Compound	Symmetry	Case	Method	Remark	Result
tetragonal C3NbTa2(110)	I4/mmm	9.0 Å film	PBE	-	DOS near EF (about ±0.2 eV) 0.368 states/eV per atom
Au3Mg2	P-3m1	(0001) surface, 11.2 Å film	LDA	doubtful	DOS near EF (about ±0.2 eV) 0.347 states/eV per atom
CuSn4	Ccce	-	PBE	doubtful	DOS near EF (about ±0.2 eV) 0.432 states/eV per atom
tetrataenite (FeNi)	-	(110) facet, 3.5 Å film	PBEsol	-	DOS near EF (about ±0.2 eV) 1.036 states/eV per atom; spin polarization near the Fermi level -63.45 %; highest spin moment of any atom 2.841 μ_B
hexagonal close-packed yttrium(11-20)	-	10.8 Å film	LDA	-	DOS near EF (about ±0.2 eV) 1.946 states/eV per atom
trigonal Ag2In3(10-10)	P-3m1	8.1 Å film	PBEsol	doubtful	DOS near EF (about ±0.2 eV) 0.337 states/eV per atom
FeGa	Pm-3m	(110) surface, 8.1 Å film	PBEsol	-	DOS near EF (about ±0.2 eV) 0.945 states/eV per atom; spin polarization near the Fermi level -37.77 %; highest spin moment of any atom 2.212 μ_B
trigonal MnNb2	P-3m1	-	LDA	-	DOS near EF (about ±0.2 eV) 0.782 states/eV per atom; mean Fermi speed 4.727 10⁵ m/s
monoclinic ordered PdGe0.5Si0.5(100)	P2_1	9.9 Å film	PBEsol	-	DOS near EF (about ±0.2 eV) 0.355 states/eV per atom
PdAu2	I4/mmm	(001) surface, 6.0 Å film	WC	doubtful: the k-mesh, or the interpolation on it, may be too coarse	DOS near EF (about ±0.2 eV) 0.422 states/eV per atom
hexagonal Co2Pd(10-10)	P6_3/mmc	7.2 Å film	PBE	-	DOS near EF (about ±0.2 eV) 1.424 states/eV per atom; spin polarization near the Fermi level -80.27 %; highest spin moment of any atom 2.041 μ_B
rhombohedral CSi3(11-20)	R3m	10.0 Å film	WC	-	DOS near EF (about ±0.2 eV) 0.305 states/eV per atom